With rev-vdW-DF2, we obtain for an isolated sheet of orthorhombic ordered GeTe$_{0.5}$Se$_{0.5}$ in No. 26 (1 monolayer) an IP of 4.51 eV. With hybrid DFT (HSE06), we obtain for trigonal ordered Mg$_{0.5}$Zn$_{0.5}$O(11-20) in No. 156 (6.6 Å thick layer) an IP of 6.96 eV. With rev-vdW-DF2, we obtain for rhombohedral InGeSbTe$_{4}$ in No. 160 a V/N of 30.0 Å³/atom. Calculations on the (11-20) surface of InGaMgO4 in R3m (6.7 Å film) with DFT (r2SCAN) yield an IP of 6.35 eV. Calculations on orthorhombic magnesium silicon nitride(100) (13.2 Å thick layer) with DFT (PBE) (remark: doubtful: it includes the strain energy of another functional's geometry) yield a surface energy per unit area of 1.89 J/m². With revPBE+D3(BJ), we obtain for Mg substituting for Ga in In3GaN4 in P3m1 (1 in 4) (remark: doubtful: it includes the strain energy of another functional's geometry) a ΔE$_{sub}$ of 0.37 eV. Calculations on a neutral vacancy on the gallium sublattice (V$_{\mathrm{Ga}}$) (site 4 of 4) in triclinic InGa$_{4}$Al$_{2}$Sb$_{7}$ in No. 1 (relative to the pure elements, supercell of 28 atoms) with DFT (PBE) yield a defect formation enthalpy ΔH$_{f}$ of 2.17 eV. Calculations on a neutral Ti-on-Ta antisite (site 1 of 2) in Ti2NbTa2C5 in Cm (30-atom cell, from the pure elements) with PET-OMAD-S (machine-learned potential) yield a defect formation enthalpy ΔH$_{f}$ of -0.53 eV. With DFT (LDA), we obtain for a thin film exposing the (001) face of W$_{2}$Re (~13 Å slab cut parallel to the {110} planes of the cubic parent structure) a density of states at the Fermi level of 0.913 states/eV per atom. With hybrid DFT (HSE06), we obtain for tetragonal ordered Ga$_{0.2}$Al$_{0.8}$As(100) in No. 82 (18.0 Å thick layer) an EA of 4.15 eV. Calculations on orthorhombic WCr$_{2}$Si$_{6}$ in No. 21 with MACE-MPA-0 (machine-learned potential) yield a lowest optical phonon frequency at Γ (imaginary shown as negative) of 158.0 cm-1. With PBE+D3(BJ), we obtain for a sheet of MoSTe in R3m (1 layer) (remark: doubtful) an electron effective mass m* of 0.66 mₑ. Calculations on TaWSe3Te in P3m1 with DFT (r2SCAN) (remark: doubtful) yield an electronic DOS in a window of about ±0.4 eV centered on the Fermi energy of 0.406 states/eV per atom. Calculations on a thin film exposing the (100) face of Y$_{3}$Ag$_{2}$ (about 8 Å thick, with lithium in place of the outermost silver) with DFT (PBE) yield an average nearest-neighbor distance ⟨d$_{NN}$⟩ of 3.041 Å, a thickness excluding van der Waals radii of 6.931 Å and a distance from a substituent to the closest unsubstituted atom of the slab of 3.241 Å. Calculations on orthorhombic Ca$_{2}$PtZn(010) in No. 38 (6.3 Å thick layer) with DFT (PBEsol) yield a WF of 3.30 eV. With DFT (PBE), we obtain for fcc silver(110) (8.8 Å thick layer) an electronic DOS in a window of about ±0.2 eV centered on the Fermi energy of 0.295 states/eV per atom. Calculations on a phosphorus substitutional (P$_{\mathrm{C}}$) in orthorhombic C (carbon) in No. 69 (substituted fraction x = 1/48) with r2SCAN+rVV10 (remark: doubtful: the moment doesn't fit the electron count, so bands are partly filled on this k-mesh) yield a net magnetic moment of the simulation cell (spin only) of 0.556 μ_B and a maximum spin magnetic moment on a single atom of 0.044 μ_B. With DFT (r2SCAN), we obtain for orthorhombic GaAl$_{2}$AsSb$_{2}$(010) in No. 44 (12.7 Å thick layer) an average nearest-neighbor distance ⟨d$_{NN}$⟩ of 2.531 Å, a slab thickness between the outermost nuclei of 11.12 Å and a minimum interatomic distance of 2.432 Å. With DFT (PBEsol), we obtain for an antimony dopant on a tin site (Sb$_{\mathrm{Sn}}$) (site 2 of 2) in monoclinic Ag$_{5}$CuSn$_{2}$ in No. 6 (substituted fraction x = 1/8) an electronic DOS in a window of about ±0.4 eV centered on the Fermi energy of 0.271 states/eV per atom. Calculations on cubic Al$_{3}$Pb in No. 221 with PET-MAD-S 1.6 (machine-learned potential) yield a V/N of 20.1 Å³/atom. With DFT (PBE), we obtain for hexagonal Nb$_{3}$VC$_{2}$N$_{2}$(11-20) in No. 187 (3.6 Å thick layer) an average nearest-neighbor distance ⟨d$_{NN}$⟩ of 1.997 Å, a slab thickness between the outermost nuclei of 2.527 Å and a minimum interatomic distance of 1.940 Å. Calculations on beta-zirconium monosilicide(010) (14.8 Å thick layer) with DFT (LDA) yield an electronic DOS in a window of about ±0.2 eV centered on the Fermi energy of 0.696 states/eV per atom. Calculations on the (10-10) surface of 6H-ZnS in P63mc (4.4 Å film) with DFT (PBEsol) yield an average nearest-neighbor distance ⟨d$_{NN}$⟩ of 2.178 Å, a slab thickness between the outermost nuclei of 3.877 Å and a minimum interatomic distance of 2.069 Å. With DFT (PBE), we obtain for tetragonal Cu$_{2}$TlSe$_{2}$(100) in No. 139 (5.7 Å thick layer) a WF of 5.03 eV. With DFT (PBE), we obtain for the (100) surface of Nb2CTe in Imm2 (8.0 Å film) an average nearest-neighbor distance ⟨d$_{NN}$⟩ of 2.307 Å, a slab thickness between the outermost nuclei of 7.675 Å and a minimum interatomic distance of 1.978 Å. With PET-MAD-S 1.6 (machine-learned potential), we obtain for a neutral Pt vacancy in L10 PtPd in P4/mmm (under -0.5% of biaxial strain in the (001) plane, 32-atom cell, Pd-rich) a defect formation enthalpy ΔH$_{f}$ of 1.11 eV. With PW91, we obtain for rhombohedral ordered CdS$_{0.2}$Se$_{0.4}$Te$_{0.4}$(11-20) in No. 160 (4.5 Å thick layer) an IP of 5.74 eV. Calculations on orthorhombic platinum monogermanide(001) (9.1 Å thick layer) with MACE-MPA-0 (machine-learned potential) yield a surface energy per unit area of 0.94 J/m². With DFT (r2SCAN), we obtain for matlockite-type samarium oxychloride a maximum spin magnetic moment on a single atom of 4.929 μ_B. With DFT (r2SCAN), we obtain for orthorhombic MgSn$_{4}$GeO$_{6}$ in No. 25 a reciprocal of the direction-averaged inverse hole effective mass of 0.890 mₑ. Calculations on a tellurium dopant on a phosphorus site (Te$_{\mathrm{P}}$) (4-fold site) in rhombohedral InBP$_{2}$ in No. 160 (substituted fraction x = 1/14) with LAK yield an electronic DOS in a window of about ±0.4 eV centered on the Fermi energy of 0.205 states/eV per atom. Calculations on an isolated sheet of monoclinic MoReSe$_{4}$ in No. 8 (1 monolayer) with DFT (PBEsol) yield an electronic DOS in a window of about ±0.2 eV centered on the Fermi energy of 0.418 states/eV per atom.